Task: estimate the r2SCAN+U result for MoO15Sr5Ti4 in Cmmm, No. 65.
Answer: 11 component of the elastic stiffness tensor in Voigt notation 333 GPa, 12 component of the elastic stiffness tensor in Voigt notation 118 GPa, 13 component of the elastic stiffness tensor in Voigt notation 104 GPa, 22 component of the elastic stiffness tensor in Voigt notation 334 GPa, 23 component of the elastic stiffness tensor in Voigt notation 102 GPa and 33 component of the elastic stiffness tensor in Voigt notation 348 GPa

Task: estimate the DFT (r2SCAN) result for Ca8Fe3N8 in C2/m, No. 12.
Answer: 44 component of the elastic stiffness tensor in Voigt notation 49.7 GPa, 55 component of the elastic stiffness tensor in Voigt notation 44.7 GPa, 66 component of the elastic stiffness tensor in Voigt notation 46.0 GPa, 15 component of the elastic stiffness tensor in Voigt notation 7.3 GPa, 25 component of the elastic stiffness tensor in Voigt notation -2.5 GPa and 35 component of the elastic stiffness tensor in Voigt notation 1.7 GPa

Task: estimate the DFT (r2SCAN) result for Si3Zr5 in I4/mcm, No. 140.
Answer: Re ε_r at 633 nm wavelength 5.0 and absorptive part ε_2 of the complex permittivity for 633 nm light 17

Task: estimate the DFT (r2SCAN) result for Al2Rh3Ta in P4/mmm, No. 123.
Answer: color coordinate L* 79, a* (CIELAB colour) -4, b* (CIELAB color) 7 and chroma in the CIE L*a*b* colour space 8